{"compound": "rutile TiO2 supercell (8 formula units) with 1 Si substituting for Ti", "system": "epitaxial (001) film, -2% misfit strain, C2/m phase, ideal rutile frame with a ≤ b", "method": "PBEsol on r2SCAN+rVV10 geometries", "remark": "not checked against measurements", "mean Born dynamical charge of titanium in the a direction [e]": 6.15, "average Born effective charge of Ti along the b axis [e]": 6.15, "⟨Z*cc⟩ of Ti [e]": 7.17, "mean Born dynamical charge of silicon in the a direction [e]": 4.75, "average Born effective charge of Si along the b axis [e]": 4.75, "⟨Z*cc⟩ of Si [e]": 5.25}